{"compound": "polar orthorhombic (Pca21) HfO2", "system": "+2% biaxially strained (101) film, homogeneous polarization reversal along the T-phase path", "method": "LDA", "remark": "not checked against measurements", "activation barrier for ferroelectric switching [meV per formula unit]": 62.6, "½ΔP on switching, c-axis component [μC/cm2]": 51.9}
{"compound": "(Zn, Ti)-codoped w-AlN with Zn on 8.33% and Ti on 8.33% of cation sites", "system": "zero pressure, single Al40Zn4Ti4N48 SQS realization, lowest switching path found with all atoms free to move independently, 48 f.u.", "method": "LDA", "remark": "not checked against measurements", "activation barrier for ferroelectric switching [meV per formula unit]": 81.6}
{"compound": "polar orthorhombic ZrO2 (space group 29) with cation-site Mg at 3.12% and compensating O vacancies on 1.56% of the O sublattice", "system": "(111) film, 0% biaxial strain, Zr31MgO63 SQS cell, homogeneous polarization switching via the tetragonal phase", "method": "LDA", "remark": "not checked against measurements", "activation barrier for ferroelectric switching [meV per formula unit]": 26.5, "ΔE between final and initial polarization states, E_final − E_initial, with dopants kept on their original sites [meV per formula unit]": 7.4, "½ΔP on switching, c-axis component [μC/cm2]": 51.5}
{"compound": "polar orthorhombic (Pca21) HfO2 with Sc on 12.5% of the cation sites and Ta on 12.5% of the cation sites", "system": "fully relaxed, one Hf24Sc4Ta4O64 SQS, uniform shift-across (SA) switching path through Pbcm, O passing through the cation planes", "method": "r2SCAN+rVV10", "remark": "not checked against measurements", "activation barrier for ferroelectric switching [meV per formula unit]": 156.4, "ΔE between final and initial polarization states, E_final − E_initial, with dopants kept on their original sites [meV per formula unit]": 0.8, "½ΔP on switching, c-axis component [μC/cm2]": 68.3}
{"compound": "Ga-doped wurtzite Al0.83Sc0.17N with Ga on 33.3% of cation sites", "system": "zero stress, single Al24Ga16Sc8N48 SQS, homogeneous polarization switching via the nonpolar h-BN-like phase", "method": "HSE06 on r2SCAN+rVV10 geometries", "remark": "not checked against measurements", "activation barrier for ferroelectric switching [meV per formula unit]": 250.4}
{"compound": "In-doped wurtzite AlN with In on 33.3% of cation sites", "system": "Al32In16N48 SQS (one configuration), (0001) film strained biaxially by +3%, homogeneous +P to -P or reverse switching through the layered hexagonal structure", "method": "PBEsol", "remark": "not checked against measurements", "activation barrier for ferroelectric switching [meV per formula unit]": 308.7, "ΔE between final and initial polarization states, E_final − E_initial, with dopants kept on their original sites [meV per formula unit]": -0.1, "½ΔP on switching, c-axis component [μC/cm2]": 112.2}
{"compound": "Ga-doped wurtzite Al0.67Sc0.33N with Ga on 8.33% of cation sites", "system": "Al28Sc16Ga4N48 SQS (one configuration), (0001) film strained biaxially by -2%, homogeneous +P to -P or reverse switching through the layered hexagonal structure", "method": "HSE06 on r2SCAN+rVV10 geometries", "remark": "not checked against measurements", "activation barrier for ferroelectric switching [meV per formula unit]": 390.7}
{"compound": "polar orthorhombic (Pca21) HfO2 with Ba on 3.12% of the cation sites and compensating vacancies on 1.56% of the O sites", "system": "(111) film at -3% biaxial strain, one quasi-random Hf31BaO63 cell, uniform polarization reversal with oxygen crossing the cation planes, through Pbcm", "method": "PBEsol", "remark": "not checked against measurements", "activation barrier for ferroelectric switching [meV per formula unit]": 124.4, "ΔE between final and initial polarization states, E_final − E_initial, with dopants kept on their original sites [meV per formula unit]": -8.6, "½ΔP on switching, c-axis component [μC/cm2]": 62.0}
{"compound": "B-doped wurtzite AlN with B on 16.7% of cation sites", "system": "(0001) film, εxx = εyy = -2%, single SQS cell (Al40B8N48), lowest unconstrained switching pathway found, 48 f.u. switched", "method": "PBEsol", "remark": "not checked against measurements", "activation barrier for ferroelectric switching [meV per formula unit]": 84.6}
{"compound": "(Mg, Zr)-codoped w-AlN with Mg on 8.33% and Zr on 8.33% of cation sites", "system": "zero pressure, single Al40Mg4Zr4N48 SQS realization, lowest switching path found with all atoms free to move independently, 48 f.u.", "method": "r2SCAN", "remark": "not checked against measurements", "activation barrier for ferroelectric switching [meV per formula unit]": 78.2}
{"compound": "polar orthorhombic (Pca21) ZrO2 with In on 12.5% of the cation sites and Ta on 12.5% of the cation sites", "system": "zero stress, single Zr24In4Ta4O64 SQS, homogeneous polarization switching via the tetragonal phase", "method": "r2SCAN", "remark": "not checked against measurements", "activation barrier for ferroelectric switching [meV per formula unit]": 50.6, "ΔE between final and initial polarization states, E_final − E_initial, with dopants kept on their original sites [meV per formula unit]": 0.1, "½ΔP on switching, c-axis component [μC/cm2]": 49.7}
{"compound": "Ga-doped wurtzite AlN with Ga on 66.7% of cation sites", "system": "zero stress, single Ga32Al16N48 SQS, homogeneous polarization switching via the nonpolar h-BN-like phase", "method": "PBEsol", "remark": "not checked against measurements", "activation barrier for ferroelectric switching [meV per formula unit]": 405.8, "ΔE between final and initial polarization states, E_final − E_initial, with dopants kept on their original sites [meV per formula unit]": 0.0}
{"compound": "(Li, Zr)-codoped w-GaN with Li on 4.17% and Zr on 8.33% of cation sites", "system": "zero stress, single Ga42Zr4Li2N48 SQS, homogeneous polarization switching via the nonpolar h-BN-like phase", "method": "HSE06 on r2SCAN+rVV10 geometries", "remark": "not checked against measurements", "activation barrier for ferroelectric switching [meV per formula unit]": 365.3}
{"compound": "Lu-doped wurtzite GaN with Lu on 8.33% of cation sites", "system": "Ga44Lu4N48 SQS (one configuration), (0001) film strained biaxially by 0%, homogeneous +P to -P or reverse switching through the layered hexagonal structure", "method": "LDA", "remark": "not checked against measurements", "activation barrier for ferroelectric switching [meV per formula unit]": 514.3, "ΔE between final and initial polarization states, E_final − E_initial, with dopants kept on their original sites [meV per formula unit]": 0.0, "½ΔP on switching, c-axis component [μC/cm2]": 131.2}
{"compound": "wurtzite Al0.67Sc0.33N with B on 16.7% of the cation sites", "system": "(0001) film at +2% biaxial strain, one quasi-random Al24Sc16B8N48 cell, lowest unconstrained path found for polarization reversal in 48 formula units", "method": "r2SCAN", "remark": "not checked against measurements", "activation barrier for ferroelectric switching [meV per formula unit]": 62.1}
{"compound": "Pca2_1 ZrO2:(Gd,Ce) with 6.25% Gd and 3.12% Ce on the cation sublattice and 1.56% charge-compensating V_O on the O sublattice", "system": "stress-free boundary conditions, one quasirandom Zr29Gd2CeO63 simulation cell, whole-cell polarization switching that swaps polar and spacer layers", "method": "LDA", "remark": "not checked against measurements", "activation barrier for ferroelectric switching [meV per formula unit]": 29.0, "ΔE between final and initial polarization states, E_final − E_initial, with dopants kept on their original sites [meV per formula unit]": 23.2, "½ΔP on switching, c-axis component [μC/cm2]": 46.3}